Simulation summary

Crystal  System  Method  Remark  Result
amorphous indium-zinc oxide (1:3 In:Zn)  O atom (bonded to 3 In and 1 Zn at 2.04 to 2.26 Å), non-defective cell, melt-quench realization 4  HSE06 on r²SCAN geometries  such values missed their lab check; a learned potential made the glass  ¹⁷O quadrupole coupling constant (C_Q) 2.59 MHz
amorphous oxide with a metal composition of In:Ga:Zn = 2:1:3  O atom (bonded to 2 In, 1 Ga and 1 Zn; 3.38 Å from the defect) at interstitial H (charge -1; as H on metal; nearest metals In at 1.7 Å, Ga at 2.6 Å, Zn at 2.7 Å, Ga at 2.8 Å and Zn at 3.1 Å)  HSE06 on r²SCAN geometries  such values missed their lab check; a learned potential made the glass; usually not the lowest form at this charge; includes a lasting rearrangement of the glass  ¹⁷O quadrupole coupling constant (C_Q) 1.41 MHz
amorphous InGaZnO4 of low density (5.53 g/cm³)  O atom (neighbours Ga at 1.82 Å (which has 4 O), In at 2.16 Å (6 O), In at 2.28 Å (4 O); 2.71 Å from the defect) at interstitial H (charge -1; as H on metal; nearest metals In at 1.7 Å, Ga at 2.9 Å, In at 2.9 Å, Ga at 3.4 Å and Ga at 3.5 Å)  HSE06 on r²SCAN geometries  such values missed their lab check; a learned potential made the glass; usually not the lowest form at this charge; includes a lasting rearrangement of the glass  ¹⁷O quadrupole coupling constant (C_Q) 5.83 MHz; EFG asymmetry parameter η 0.56
amorphous oxide with a metal composition of In:Ga:Zn = 2:2:1  O atom (bonded to 2 In and 1 Ga at 1.80 to 2.15 Å), non-defective cell, melt-quench realization 6  r²SCAN with semicore states  such values missed their lab check; a learned potential made the glass  ¹⁷O quadrupole coupling constant (C_Q) 5.27 MHz
amorphous oxide with a metal composition of In:Ga:Zn = 2:1:1  O atom (bonded to 3 In; 2.88 Å from the defect) at an O vacancy (charge +2; the missing O was bonded to 3 In and 1 Zn; nearest metals In at 2.4 Å, Zn at 2.5 Å, In at 2.6 Å, In at 2.6 Å and In at 3.4 Å)  HSE06 on r²SCAN geometries  such values missed their lab check; a learned potential made the glass  ¹⁷O quadrupole coupling constant (C_Q) 6.76 MHz
amorphous oxide with a metal composition of In:Ga:Zn = 10:1:1  O atom (bonded to 3 In and 1 Ga; 2.83 Å from the defect) (the higher in coupling of 2 such) at an O vacancy holding one H (charge +1; as H on metal; the missing O was bonded to 4 In; nearest metals In at 2.0 Å, In at 2.3 Å, In at 2.6 Å, In at 2.7 Å and Ga at 3.4 Å)  r2SCAN  such values missed their lab check; a learned potential made the glass  ¹⁷O quadrupole coupling constant (C_Q) 2.92 MHz; EFG asymmetry parameter η 0.17
amorphous In-Ga-Zn oxide (In:Ga:Zn = 3:1:1)  O atom (bonded to 4 In; 3.57 Å from the defect) at an O vacancy holding one H (charge -1; as H on metal; the missing O was bonded to 3 In and 1 Ga; nearest metals Ga at 1.4 Å, In at 2.0 Å, In at 2.5 Å, In at 3.6 Å and Ga at 3.9 Å)  LAK on r²SCAN geometries  such values missed their lab check; a learned potential made the glass; metals trap two of the electrons, and in HSE06 such forms are almost never as stable as charge +1  ¹⁷O quadrupole coupling constant (C_Q) -2.14 MHz
Ga2O3 with an amorphous structure  O atom (bonded to 3 Ga; 3.36 Å from the defect) at interstitial H (charge -1; as a hydroxyl; nearest metals Ga at 2.3 Å, Ga at 2.5 Å, Ga at 2.6 Å, Ga at 2.9 Å and Ga at 3.2 Å)  HSE06 on r²SCAN geometries  such values missed their lab check; a learned potential made the glass; metals trap two of the electrons, and in HSE06 such forms are almost never as stable as charge +1; includes a lasting rearrangement of the glass  ¹⁷O quadrupole coupling constant (C_Q) 5.88 MHz